Task: estimate the r2SCAN result for Cr8Mo (I4/mmm).
Answer: average Mo Bader charge -0.42 e and average Cr Bader charge 0.05 e

Q: What does r2SCAN give for ZnAg4Y (C2/m)?
A: The average Y Bader charge is 1.73 e, the average Ag Bader charge is -0.47 e and the average Zn Bader charge is 0.14 e.

Q: What does r2SCAN+rVV10 give for SnLiNaBr4 (Imma)?
A: The average Na Bader charge is 0.87 e, the average Li Bader charge is 0.90 e, the average Sn Bader charge is 1.19 e and the average Br Bader charge is -0.74 e.

Q: What does r2SCAN+rVV10 give for CsCaBiCl6 (P312)?
A: The average Cs Bader charge is 0.90 e, the average Ca Bader charge is 1.60 e, the average Bi Bader charge is 1.77 e and the average Cl Bader charge is -0.71 e.

Q: What does r2SCAN give for CuPt2Mo (Pmmm)?
A: The average Mo Bader charge is 1.01 e, the average Pt Bader charge is -0.63 e and the average Cu Bader charge is 0.26 e.

Q: What does r2SCAN+rVV10 give for ZrS2IBr (P-1)?
A: The average Zr Bader charge is 2.06 e, the average S Bader charge is -0.47 e, the average I Bader charge is -0.51 e and the average Br Bader charge is -0.61 e.

Task: estimate the r2SCAN+rVV10 result for Pd2Sr3Sb4 (C2/m).
Answer: average Sr Bader charge 1.43 e, average Pd Bader charge -0.81 e and average Sb Bader charge -0.67 e

Q: What does r2SCAN give for HfZr2FeRh2Al3 (Amm2)?
A: The average Hf Bader charge is 1.56 e, the average Zr Bader charge is 1.53 e, the average Fe Bader charge is -2.69 e, the average Rh Bader charge is -2.51 e and the average Al Bader charge is 1.03 e.

Task: estimate the r2SCAN+rVV10 result for BaAu2BiAs (P21/m).
Answer: average Ba Bader charge 1.36 e, average Au Bader charge -0.56 e, average Bi Bader charge 0.03 e and average As Bader charge -0.27 e

Q: What does r2SCAN give for CsSb4F13 (I-4)?
A: The average Cs Bader charge is 0.96 e, the average Sb Bader charge is 2.24 e and the average F Bader charge is -0.76 e.

Q: What does r2SCAN give for AlLaGe2 (Cmcm)?
A: The average La Bader charge is 1.52 e, the average Al Bader charge is 1.50 e and the average Ge Bader charge is -1.51 e.

Task: estimate the r2SCAN result for quaternary Heusler AlCoFeTa.
Answer: average Ta Bader charge 0.95 e, average Fe Bader charge -1.28 e, average Co Bader charge -1.32 e and average Al Bader charge 1.65 e

Task: estimate the r2SCAN result for PtSbP (P2_1/c).
Answer: average Pt Bader charge -0.54 e, average Sb Bader charge 0.64 e and average P Bader charge -0.10 e

Q: What does r2SCAN+rVV10 give for UCaBr6 (C2/c)?
A: The average Ca Bader charge is 1.56 e, the average U Bader charge is 2.22 e and the average Br Bader charge is -0.63 e.

Q: What does r2SCAN give for ordered Zr0.25Ti0.75Sb (R3)?
A: The average Zr Bader charge is 1.25 e, the average Ti Bader charge is 1.14 e and the average Sb Bader charge is -1.17 e.

Q: What does r2SCAN give for Cu2Y2B2CN (P4mm)?
A: The average Y Bader charge is 1.88 e, the average Cu Bader charge is -0.04 e, the average B Bader charge is 0.43 e, the average C Bader charge is -2.37 e and the average N Bader charge is -2.16 e.

Q: What does r2SCAN give for ordered LaNiSb0.5As0.5 (P-6m2)?
A: The average La Bader charge is 1.55 e, the average Ni Bader charge is -0.49 e, the average Sb Bader charge is -0.91 e and the average As Bader charge is -1.22 e.

Q: What does r2SCAN give for CuZr3Sc3Te2 (P-62m)?
A: The average Sc Bader charge is 1.33 e, the average Zr Bader charge is 0.61 e, the average Cu Bader charge is -2.12 e and the average Te Bader charge is -1.85 e.

Q: What does r2SCAN give for ordered Sr0.5Ca0.5PdSn2 (Amm2)?
A: The average Sr Bader charge is 1.35 e, the average Ca Bader charge is 1.39 e, the average Pd Bader charge is -0.98 e and the average Sn Bader charge is -0.20 e.

Task: estimate the r2SCAN result for LaBa3B24 (P4/mmm).
Answer: average Ba Bader charge 1.41 e, average La Bader charge 1.83 e and average B Bader charge -0.25 e

Q: What does r2SCAN+rVV10 give for Sr3Ca2P3 (P63/mcm)?
A: The average Sr Bader charge is 1.28 e, the average Ca Bader charge is 1.39 e and the average P Bader charge is -2.07 e.

Q: What does r2SCAN+rVV10 give for C8H8N2O4 (P-1)?
A: The average C Bader charge is 0.41 e, the average H Bader charge is 0.15 e, the average O Bader charge is -0.86 e and the average N Bader charge is -0.51 e.

Task: estimate the r2SCAN result for La8Ge5P (I-4).
Answer: average La Bader charge 1.39 e, average Ge Bader charge -1.87 e and average P Bader charge -1.82 e

Task: estimate the r2SCAN result for Zn3AgCo2 (Cmmm).
Answer: average Co Bader charge -0.02 e, average Ag Bader charge -0.37 e and average Zn Bader charge 0.14 e

Q: What does r2SCAN+rVV10 give for CaCsI2Cl (P4/mmm)?
A: The average Cs Bader charge is 0.86 e, the average Ca Bader charge is 1.55 e, the average I Bader charge is -0.78 e and the average Cl Bader charge is -0.84 e.

Task: estimate the r2SCAN+U+rVV10 result for MnZnKBr5 (C2/c).
Answer: average K Bader charge 0.86 e, average Zn Bader charge 1.03 e, average Mn Bader charge 1.37 e and average Br Bader charge -0.65 e

Task: estimate the r2SCAN result for ThY2Si4 (Immm).
Answer: average Y Bader charge 1.52 e, average Th Bader charge 1.58 e and average Si Bader charge -1.16 e

Task: estimate the r2SCAN result for ZrNiPdGa (F-43m).
Answer: average Zr Bader charge 1.65 e, average Ni Bader charge -0.64 e, average Pd Bader charge -1.04 e and average Ga Bader charge 0.03 e

Task: estimate the r2SCAN result for Co3Ga3Ge (R-3m).
Answer: average Co Bader charge -0.31 e, average Ga Bader charge 0.33 e and average Ge Bader charge -0.05 e

Task: estimate the r2SCAN result for Ni2Cu3Zn3 (Pmmm).
Answer: average Ni Bader charge -0.19 e, average Cu Bader charge -0.08 e and average Zn Bader charge 0.21 e

Task: estimate the r2SCAN result for Ir2Li6Ge (R-3m).
Answer: average Li Bader charge 0.84 e, average Ir Bader charge -2.00 e and average Ge Bader charge -1.05 e

Task: estimate the r2SCAN result for Pt6MnSb (P4/mmm).
Answer: average Mn Bader charge 1.13 e, average Pt Bader charge -0.36 e and average Sb Bader charge 1.06 e